DFT results

At the r2SCAN level, CuAl5Se8 in C2 shows a zz component of the Cu electric-field-gradient tensor in its principal axis system of 0.66 ×10²¹ V/m², an EFG asymmetry parameter η at the Cu site of 0.77, a Cu NQCC (absolute value) of 3.52 MHz and a maximum copper nuclear quadrupole resonance (NQR) frequency of 1.92 MHz.
According to r2SCAN, Cr2CoB2 in No. 127 has a zz component of the Cr electric-field-gradient tensor in its principal axis system of -0.88 ×10²¹ V/m², an EFG asymmetry parameter η at the Cr site of 0.23, a Cr NQCC (absolute value) of 3.18 MHz, a maximum chromium nuclear quadrupole resonance (NQR) frequency of 1.60 MHz, a zz component of the Co electric-field-gradient tensor in its principal axis system of 0.76 ×10²¹ V/m² and an EFG asymmetry parameter η at the Co site of 0.00.
At the r2SCAN level, Cu2MnGeTe2S2 in No. 5 shows a zz component of the Cu electric-field-gradient tensor in its principal axis system of -2.07 ×10²¹ V/m², an EFG asymmetry parameter η at the Cu site of 0.41, a Cu NQCC (absolute value) of 11.0 MHz, a maximum copper nuclear quadrupole resonance (NQR) frequency of 5.67 MHz, a zz component of the Mn electric-field-gradient tensor in its principal axis system of 3.33 ×10²¹ V/m² and an EFG asymmetry parameter η at the Mn site of 0.67.
At the r2SCAN level, Ca2YAg2 in P4/mbm shows a zz component of the Ca electric-field-gradient tensor in its principal axis system of -1.41 ×10²¹ V/m², an EFG asymmetry parameter η at the Ca site of 0.73, a Ca NQCC (absolute value) of 1.39 MHz, a maximum calcium nuclear quadrupole resonance (NQR) frequency of 0.281 MHz, a zz component of the Y electric-field-gradient tensor in its principal axis system of 2.27 ×10²¹ V/m² and an EFG asymmetry parameter η at the Y site of 0.00.
At the r2SCAN level, Rh2PtSn4 in No. 12 shows a zz component of the Rh electric-field-gradient tensor in its principal axis system of 5.40 ×10²¹ V/m² and an EFG asymmetry parameter η at the Rh site of 0.28.
At the r2SCAN level, Ag2ScTi2S6 in No. 162 shows a zz component of the Ti electric-field-gradient tensor in its principal axis system of -0.80 ×10²¹ V/m², an EFG asymmetry parameter η at the Ti site of 0.00, a Ti NQCC (absolute value) of 4.77 MHz, a maximum titanium nuclear quadrupole resonance (NQR) frequency of 1.02 MHz, a zz component of the S electric-field-gradient tensor in its principal axis system of -2.86 ×10²¹ V/m² and an EFG asymmetry parameter η at the S site of 0.31.
According to r2SCAN+rVV10, CsCeTeSe in No. 164 has a zz component of the Cs electric-field-gradient tensor in its principal axis system of -10.8 ×10²¹ V/m², an EFG asymmetry parameter η at the Cs site of 0.00, a Cs NQCC (absolute value) of 0.898 MHz, a maximum cesium nuclear quadrupole resonance (NQR) frequency of 0.192 MHz, a zz component of the Te electric-field-gradient tensor in its principal axis system of 2.20 ×10²¹ V/m² and an EFG asymmetry parameter η at the Te site of 0.02.
At the r2SCAN level, Ba2CaAu3Sn4 in No. 115 shows a zz component of the Ba electric-field-gradient tensor in its principal axis system of 7.46 ×10²¹ V/m², an EFG asymmetry parameter η at the Ba site of 0.37, a Ba NQCC (absolute value) of 42.6 MHz, a maximum barium nuclear quadrupole resonance (NQR) frequency of 21.8 MHz, a zz component of the Ca electric-field-gradient tensor in its principal axis system of -1.15 ×10²¹ V/m² and an EFG asymmetry parameter η at the Ca site of 0.00.
At the r2SCAN+rVV10 level, Y2GaSb in Cmcm shows a zz component of the Ga electric-field-gradient tensor in its principal axis system of -5.16 ×10²¹ V/m², an EFG asymmetry parameter η at the Ga site of 0.61, a Ga NQCC (absolute value) of 21.3 MHz, a maximum gallium nuclear quadrupole resonance (NQR) frequency of 11.3 MHz, a zz component of the Sb electric-field-gradient tensor in its principal axis system of -1.74 ×10²¹ V/m² and an EFG asymmetry parameter η at the Sb site of 0.28.
At the r2SCAN level, Ag3Mn3VS8 in R-3m shows a zz component of the V electric-field-gradient tensor in its principal axis system of -3.36 ×10²¹ V/m², an EFG asymmetry parameter η at the V site of 0.00, a V NQCC (absolute value) of 4.22 MHz and a maximum vanadium nuclear quadrupole resonance (NQR) frequency of 0.905 MHz.
According to r2SCAN, Zr3RhC in Cmcm has a zz component of the Rh electric-field-gradient tensor in its principal axis system of 7.94 ×10²¹ V/m², an EFG asymmetry parameter η at the Rh site of 0.34, a zz component of the C electric-field-gradient tensor in its principal axis system of 0.33 ×10²¹ V/m² and an EFG asymmetry parameter η at the C site of 0.47.
At the r2SCAN+rVV10 level, Ba4AsI5 in No. 12 shows a zz component of the As electric-field-gradient tensor in its principal axis system of -1.06 ×10²¹ V/m², an EFG asymmetry parameter η at the As site of 0.91, an As NQCC (absolute value) of 7.95 MHz and a maximum arsenic nuclear quadrupole resonance (NQR) frequency of 4.50 MHz.